First-principles data

Compound & Space group & Case & Functional & Remark & Result & measured \\
\hline
orthorhombic ordered PdIn₀.₅Al₁.₅ & #42 & +1% biaxial strain in the (100) plane & PBEsol & - & density of states N(E) averaged over approximately E_F ± 0.2 eV 0.404 states/eV per atom; average in-plane stress (tensile positive) 1.688 GPa & - \\
face-centered cubic Au & - & - & r2SCAN & - & density of states N(E) averaged over approximately E_F ± 0.2 eV 0.268 states/eV per atom; average Fermi velocity 14.32 10⁵ m/s; VRH shear modulus G 19.42 GPa; Hill-averaged Young's modulus 55.93 GPa; Poisson's ratio (Hill) 0.440; polycrystalline P-wave velocity 3.111 km s⁻¹ & shear modulus = 28 GPa (fcc, 293 K), Young's modulus = 80 GPa (fcc, 298 K), Poisson's ratio = 0.42 (fcc), longitudinal speed of sound = 3240 m/s (293 K, hard-drawn) \\
trigonal C2 Nb1 Si1 & #156 & - & PBE & - & density of states N(E) averaged over approximately E_F ± 0.2 eV 0.239 states/eV per atom & - \\
Ca2NbWO6 & P4/m & at 8 GPa & r2SCAN & - & density of states N(E) averaged over approximately E_F ± 0.2 eV 0.282 states/eV per atom & - \\
LaScN2 & P4/mmm & - & PBE & doubtful & density of states N(E) averaged over approximately E_F ± 0.2 eV 0.115 states/eV per atom & - \\
rhombohedral Bi1 Fe2 La1 O6 & #146 & no spin & r2SCAN & - & density of states N(E) averaged over approximately E_F ± 0.2 eV 1.265 states/eV per atom; energy relative to the ferromagnetically initialized state 1135 meV per Fe atom & - \\
rhombohedral Li1 Ni1 O1 S1 & #160 & - & RPBE & - & density of states N(E) averaged over approximately E_F ± 0.2 eV 0.692 states/eV per atom; average Fermi velocity 2.387 10⁵ m/s & - \\
trigonal Mo1 N2 Zr1 & #164 & - & MS2 & - & density of states N(E) averaged over approximately E_F ± 0.2 eV 0.288 states/eV per atom; average Fermi velocity 3.713 10⁵ m/s & - \\
hexagonal Be1 C2 In2 Si1 & #187 & - & LDA & - & density of states N(E) averaged over approximately E_F ± 0.2 eV 0.220 states/eV per atom & - \\
hexagonal Au5 Sr1 & #191 & +1.5% uniaxial strain along [0001], other dimensions held & PW91 & - & density of states N(E) averaged over approximately E_F ± 0.2 eV 0.332 states/eV per atom & - \\
hexagonal Li1 Mg7 & #187 & -1% biaxial strain in the (0001) plane & vdW-DF-C09 & - & density of states N(E) averaged over approximately E_F ± 0.2 eV 0.384 states/eV per atom; E_strain 1.264 meV per atom; average in-plane stress (tensile positive) -0.839 GPa & - \\
RuNiSi4 & P4/mmm & +3% biaxial strain in the (110) plane & PBEsol & - & density of states N(E) averaged over approximately E_F ± 0.2 eV 0.356 states/eV per atom & - \\
CoAgSi2 & Pmn21 & - & PBE & - & density of states N(E) averaged over approximately E_F ± 0.2 eV 0.415 states/eV per atom & - \\
monoclinic Mo5 W2 & #12 & - & r2SCAN & - & density of states N(E) averaged over approximately E_F ± 0.2 eV 0.527 states/eV per atom & - \\
monoclinic Ge2 Ni3 Pt1 Si2 & #6 & at 3 GPa & PBE & - & density of states N(E) averaged over approximately E_F ± 0.2 eV 0.323 states/eV per atom & - \\
hexagonal Fe7 Ru1 & #187 & at 4 GPa & r²SCAN+rVV10 & - & density of states N(E) averaged over approximately E_F ± 0.2 eV 1.041 states/eV per atom & - \\